Formula & Symmetry & Theory & Result \\
\hline
Cs3Cd2SnF9 & P-3m1 & r2SCAN meta-GGA & electric field gradient (EFG) V$_{zz}$ at cadmium nuclei 0.32 ×10²¹ V/m²; η of the EFG at Cd 0.00; electric field gradient (EFG) V$_{zz}$ at tin nuclei -0.33 ×10²¹ V/m²; η of the EFG at Sn 0.00 \\
SrNpZrO6 & P-31c & r2SCAN meta-GGA & effective mass of electrons 26.00 m0 \\
Ag$_{2}$CaTe$_{2}$ & No. 164 & r2SCAN+rVV10 shifted to the HSE06 gap & n(E ⊥ c) at 589 nm 3.12; refractive index along the c axis at 589 nm 3.47 \\
Cr$_{2}$BiAcO$_{6}$ & No. 146 & r2SCAN+U & average atomic basin volume of bismuth from Bader analysis 17.4 Å^3; average atomic basin volume of chromium from Bader analysis 7.5 Å^3; average atomic basin volume of actinium from Bader analysis 19.5 Å^3; average atomic basin volume of oxygen from Bader analysis 11.6 Å^3 \\
ZrTi3Zn8 & P3m1 & r2SCAN meta-GGA & Zn–Zn nearest-neighbor distance 2.47 Å; Ti–Zn nearest-neighbor distance 2.91 Å; Zr–Zn nearest-neighbor distance 2.97 Å \\
Cu$_{4}$Zr & No. 87 & r2SCAN meta-GGA & spectral width of the indefinite-permittivity range 0.00 eV; mean interband ε″ (800–2500 nm) 34 \\
C$_{4}$H$_{7}$CdN$_{3}$O$_{6}$S & No. 2 & r2SCAN+rVV10 & heat of formation -0.7 eV atom⁻¹ \\
Sn$_{3}$Rh$_{4}$MgSr$_{2}$ & No. 115 & r2SCAN meta-GGA & average Bader charge of Sr 1.40 e; average Bader charge of Mg 1.50 e; average Bader charge of Rh -1.16 e; average Bader charge of Sn 0.12 e \\